PBEsol run on Ga₄Ir₂Sc (R3̄m), zinc at the gallium position (Zn_Ga) (10-fold site), 1/16 substitution finished: D(E) averaged from about 0.4 eV below to about 0.4 eV above EF = 0.457 states/eV per atom
r2SCAN+rVV10 run on NbMo₂TiSe₈ (Pmm2) finished: D(E) averaged from about 0.4 eV below to about 0.4 eV above EF = 0.547 states/eV per atom
HSE06 run on ZnCu₄Zr (F4̄3m), neutral vacancy on the zinc sublattice (V_Zn), 24-atom simulation cell finished: D(E) averaged from about 0.4 eV below to about 0.4 eV above EF = 0.358 states/eV per atom
r2SCAN+SOC run on IrBaP (P2₁3) finished: D(E) averaged from about 0.4 eV below to about 0.4 eV above EF = 0.304 states/eV per atom
HSE06 run on Sn₃Pd₄LaBa₂ (C222), calcium at the barium position (Ca_Ba), 1/6 substitution finished: D(E) averaged from about 0.4 eV below to about 0.4 eV above EF = 0.455 states/eV per atom
SOGGA run on WMoC2 (Imm2), Se substituting for C (next to 4 Mo and 2 W), 1 in 16 finished: D(E) averaged from about 0.4 eV below to about 0.4 eV above EF = 0.188 states/eV per atom
HSE06 run on In4AsSb3 (P-1), S substituting for As, 1 in 4 finished: D(E) averaged from about 0.4 eV below to about 0.4 eV above EF = 0.434 states/eV per atom
r2SCAN+D3(BJ)-ATM run on Zr₆HfSc (Amm2), niobium at the hafnium position (Nb_Hf), 1/4 substitution finished: D(E) averaged from about 0.4 eV below to about 0.4 eV above EF = 0.885 states/eV per atom